DFT results

EuHf(BO<sub>3</sub>)<sub>2</sub> (R-3) by DFT-r2SCAN → ρ 6.15 g cm⁻³, energy relative to competing phases -9 meV per atom, crystal binding energy relative to isolated atoms 6.96 eV atom⁻¹
actinium bismuth selenide Ac<sub>3</sub>BiSe<sub>3</sub> (R3c) by r2SCAN+rVV10 → ρ 8.52 g cm⁻³, energy relative to competing phases 13 meV per atom, crystal binding energy relative to isolated atoms 5.22 eV atom⁻¹
clinohedrite (CaZnSiO<sub>4</sub>·H<sub>2</sub>O) by r2SCAN+rVV10 → ρ 3.39 g cm⁻³, energy relative to competing phases -9 meV per atom, crystal binding energy relative to isolated atoms 5.09 eV atom⁻¹; vs measured: density 3.33 g/cm³ (clinohedrite)
lithium gallium hydride (LiGaH<sub>4</sub>) (I-4) by DFT-r2SCAN → ρ 1.59 g cm⁻³, energy relative to competing phases 23 meV per atom, crystal binding energy relative to isolated atoms 2.43 eV atom⁻¹
cobalt oxyhydroxide (CoO(OH)) (Pmn2<sub>1</sub>) by r2SCAN+rVV10 → ρ 5.65 g cm⁻³, energy relative to competing phases -23 meV per atom, crystal binding energy relative to isolated atoms 4.54 eV atom⁻¹; vs measured: CoO(OH) (R-3m): density 4.72 g/cm³
intermetallic Ba<sub>2</sub>Pt (P-3m1) by DFT-r2SCAN → ρ 5.64 g cm⁻³, crystal binding energy relative to isolated atoms 3.97 eV atom⁻¹, Fermi-level density of states 0.46 per eV per atom
calcium tin phosphide CaSn<sub>2</sub>P<sub>2</sub> (P-3m1) by DFT-r2SCAN → ρ 4.28 g cm⁻³, energy relative to competing phases 16 meV per atom, crystal binding energy relative to isolated atoms 3.65 eV atom⁻¹, Fermi-level density of states 0.028 per eV per atom
intermetallic LaRh<sub>3</sub> (R-3m) by DFT-r2SCAN → ρ 10.28 g cm⁻³, energy relative to competing phases -1 meV per atom, crystal binding energy relative to isolated atoms 5.61 eV atom⁻¹, Fermi-level density of states 0.99 per eV per atom
Ni2TiO4 (Cmmm) by DFT-r2SCAN → ρ 5.27 g cm⁻³, energy relative to competing phases 95 meV per atom, crystal binding energy relative to isolated atoms 5.63 eV atom⁻¹
tantalum diselenide (TaSe<sub>2</sub>) (P6<sub>3</sub>/mmc) by vdW-DF-cx → ρ 8.84 g cm⁻³, Fermi-level density of states 0.84 per eV per atom; vs measured: density 8.669 g/cm³ (2H)
CaGeF<sub>6</sub> (Fm-3m) by DFT-r2SCAN → ρ 2.85 g cm⁻³, energy relative to competing phases 7 meV per atom, crystal binding energy relative to isolated atoms 4.70 eV atom⁻¹
LaThAsN<sub>4</sub> (P2<sub>1</sub>) by r2SCAN+rVV10 → ρ 7.66 g cm⁻³, crystal binding energy relative to isolated atoms 5.78 eV atom⁻¹
Co3Ni2Pt (P-62m) by DFT-r2SCAN → ρ 11.77 g cm⁻³, crystal binding energy relative to isolated atoms 4.90 eV atom⁻¹, Fermi-level density of states 0.89 per eV per atom
thallium indium selenide TlIn<sub>3</sub>Se<sub>4</sub> (I422) by DFT-r2SCAN → ρ 6.28 g cm⁻³, energy relative to competing phases 58 meV per atom, crystal binding energy relative to isolated atoms 3.04 eV atom⁻¹
tantalum vanadium cobalt silicide Ta<sub>2</sub>VCo<sub>2</sub>Si<sub>3</sub> (Cmcm) by DFT-PBE → ρ 9.47 g cm⁻³, energy relative to competing phases 90 meV per atom, crystal binding energy relative to isolated atoms 6.26 eV atom⁻¹, Fermi-level density of states 0.63 per eV per atom
barium chromium nitride Ba<sub>2</sub>Cr<sub>2</sub>N<sub>5</sub> (R-3m) by DFT-r2SCAN → ρ 5.13 g cm⁻³, energy relative to competing phases 34 meV per atom, crystal binding energy relative to isolated atoms 4.75 eV atom⁻¹, Fermi-level density of states 0.22 per eV per atom
barium palladium germanide BaPd<sub>4</sub>Ge<sub>4</sub> (I4/m) by DFT-r2SCAN → ρ 7.89 g cm⁻³, crystal binding energy relative to isolated atoms 4.32 eV atom⁻¹, Fermi-level density of states 0.292 per eV per atom
magnesium molybdate (MgMoO<sub>4</sub>) (C2/m) by r2SCAN+U → ρ 2.66 g cm⁻³, energy relative to competing phases 31 meV per atom
Cr3O5 (C2/c) by r2SCAN+U → ρ 4.96 g cm⁻³, energy relative to competing phases 11 meV per atom, Fermi-level density of states 0.14 per eV per atom
Ba<sub>2</sub>La<sub>2</sub>Cu<sub>2</sub>ZnSiO<sub>10</sub> (Aea2) by DFT-r2SCAN → ρ 6.27 g cm⁻³, energy relative to competing phases 106 meV per atom, crystal binding energy relative to isolated atoms 5.56 eV atom⁻¹
titanium iron silicide Ti<sub>4</sub>FeSi<sub>3</sub> (I4/mcm), spin-unpolarized by DFT-r2SCAN → ρ 4.85 g cm⁻³, crystal binding energy relative to isolated atoms 5.36 eV atom⁻¹, Fermi-level density of states 0.414 per eV per atom
w-BN (P63mc) by DFT-PBE → ρ 3.45 g cm⁻³, energy relative to competing phases 94 meV per atom, crystal binding energy relative to isolated atoms 6.92 eV atom⁻¹; vs measured: density 3.48 g/cm³ (wurtzite, 300 K); BN (phase not stated): cohesive energy 1299 kJ/mol (heats of formation)
MnFeO2(OH)2 (Cc) by r2SCAN+U → ρ 4.36 g cm⁻³
ruthenium tantalum sulfide RuTa<sub>2</sub>S<sub>2</sub> (I4/mmm) by DFT-PBE → ρ 11.46 g cm⁻³, energy relative to competing phases 266 meV per atom, crystal binding energy relative to isolated atoms 6.37 eV atom⁻¹, Fermi-level density of states 0.36 per eV per atom